Formula  System  Theory  Shortest O-Ru distance (adsorbate O, surface Ru) [angstrom]  Longest C–H bond in the adsorbed species [angstrom]  Adsorbate C–O bond length [angstrom]
CH3O(ads) on Ru(10-15) at a preadsorbed dmpd coverage of 1.2 nm⁻²  1.69 nm² cell, dmpd: 2,4-dimethylpentadienyl  rev-vdW-DF2  2.05  1.11  1.43